Formula, Space group, Method, Result
La2Au3ZnSi4, P-4m2, DFT-r2SCAN, elastic constant C11 162 GPa; elastic constant C12 74.0 GPa; elastic constant C13 89.8 GPa; elastic constant C33 159 GPa; elastic constant C44 46.3 GPa; elastic constant C66 47.3 GPa
Mn3Si3O10, C2/c, r²SCAN+U, elastic constant C46 -14.3 GPa
ZrTiCr4, P-3m1, DFT-r2SCAN, elastic constant C11 195 GPa; elastic constant C12 80.5 GPa; elastic constant C13 80.7 GPa; elastic constant C33 207 GPa; elastic constant C44 45.8 GPa; elastic constant C14 0.8 GPa
Bi4MgO9, P2/c, DFT-r2SCAN, elastic constant C44 39.6 GPa; elastic constant C55 53.1 GPa; elastic constant C66 41.5 GPa; elastic constant C15 -18.4 GPa; elastic constant C25 -9.9 GPa; elastic constant C35 -20.6 GPa
TiVB3, Cmcm, DFT-r2SCAN, elastic constant C11 494 GPa; elastic constant C12 119 GPa; elastic constant C13 124 GPa; elastic constant C22 683 GPa; elastic constant C23 66.1 GPa; elastic constant C33 668 GPa
MnIr5, P2/m, DFT-r2SCAN, elastic constant C11 614 GPa; elastic constant C12 183 GPa; elastic constant C13 154 GPa; elastic constant C22 635 GPa; elastic constant C23 144 GPa; elastic constant C33 606 GPa
TiSn2Se6, C2/m, r²SCAN+rVV10, elastic constant C46 14.0 GPa
RbCuPdSe5, P2_1/m, DFT-r2SCAN, elastic constant C44 7.6 GPa; elastic constant C55 18.2 GPa; elastic constant C66 16.3 GPa; elastic constant C15 2.7 GPa; elastic constant C25 7.3 GPa; elastic constant C35 -3.4 GPa
Bi2CoGaO6, Cm, r²SCAN+U, elastic constant C46 -6.4 GPa
MgNi2As2, C2/m, DFT-r2SCAN, elastic constant C11 163 GPa; elastic constant C12 83.0 GPa; elastic constant C13 88.9 GPa; elastic constant C22 186 GPa; elastic constant C23 61.7 GPa; elastic constant C33 163 GPa
Bi3V16O32, P1, r²SCAN+U, elastic constant C11 263 GPa; elastic constant C12 111 GPa; elastic constant C13 110 GPa; elastic constant C22 220 GPa; elastic constant C23 90.2 GPa; elastic constant C33 268 GPa
Ba3NiAu, C2/m, r²SCAN+rVV10, elastic constant C44 7.2 GPa; elastic constant C55 10.3 GPa; elastic constant C66 5.9 GPa; elastic constant C15 4.1 GPa; elastic constant C25 1.8 GPa; elastic constant C35 7.0 GPa
C26H28CdN4O8, P-1, r²SCAN+rVV10, elastic constant C11 23.3 GPa; elastic constant C12 13.6 GPa; elastic constant C13 13.7 GPa; elastic constant C22 35.1 GPa; elastic constant C23 14.4 GPa; elastic constant C33 62.7 GPa
YCuAg, C2/m, DFT-r2SCAN, elastic constant C11 130 GPa; elastic constant C12 69.6 GPa; elastic constant C13 58.6 GPa; elastic constant C22 113 GPa; elastic constant C23 85.5 GPa; elastic constant C33 115 GPa
Zr2GeAsTe2, P-4m2, r²SCAN+rVV10, elastic constant C11 160 GPa; elastic constant C12 45.2 GPa; elastic constant C13 24.3 GPa; elastic constant C33 39.2 GPa; elastic constant C44 24.6 GPa; elastic constant C66 69.2 GPa
Mn7AuN2, P4/mmm, DFT-r2SCAN, elastic constant C11 276 GPa; elastic constant C12 66.8 GPa; elastic constant C13 70.1 GPa; elastic constant C33 278 GPa; elastic constant C44 86.7 GPa; elastic constant C66 85.5 GPa
Ca2HfVO6, P21/c, r²SCAN+U, elastic constant C44 102 GPa; elastic constant C55 87.2 GPa; elastic constant C66 114 GPa; elastic constant C15 -4.7 GPa; elastic constant C25 2.9 GPa; elastic constant C35 -4.1 GPa
Sn3GeO8, Immm, DFT-r2SCAN, elastic constant C11 467 GPa; elastic constant C12 177 GPa; elastic constant C13 133 GPa; elastic constant C22 425 GPa; elastic constant C23 9.2 GPa; elastic constant C33 434 GPa
C15H12Br2O, Cc, r²SCAN+rVV10, elastic constant C44 3.3 GPa; elastic constant C55 7.9 GPa; elastic constant C66 3.0 GPa; elastic constant C15 0.5 GPa; elastic constant C25 2.6 GPa; elastic constant C35 -1.6 GPa
Ba2Ag3AuGa4, P-4m2, DFT-r2SCAN, elastic constant C11 93.8 GPa; elastic constant C12 26.2 GPa; elastic constant C13 50.2 GPa; elastic constant C33 66.2 GPa; elastic constant C44 20.7 GPa; elastic constant C66 6.2 GPa
C26H34Br2N2, P-1, r²SCAN+rVV10, elastic constant C11 17.3 GPa; elastic constant C12 5.1 GPa; elastic constant C13 8.7 GPa; elastic constant C22 21.5 GPa; elastic constant C23 8.6 GPa; elastic constant C33 20.7 GPa
Y2Rh6BC, Fm-3m, DFT-r2SCAN, elastic constant C11 352 GPa; elastic constant C12 130 GPa; elastic constant C44 68.3 GPa
Zn2MnPN4, I-42m, DFT-r2SCAN, elastic constant C11 294 GPa; elastic constant C12 153 GPa; elastic constant C13 141 GPa; elastic constant C33 247 GPa; elastic constant C44 110 GPa; elastic constant C66 135 GPa
epsilon-AuSn2, -, DFT-r2SCAN, elastic constant C11 129 GPa; elastic constant C12 56.6 GPa; elastic constant C13 45.4 GPa; elastic constant C22 129 GPa; elastic constant C23 42.9 GPa; elastic constant C33 76.8 GPa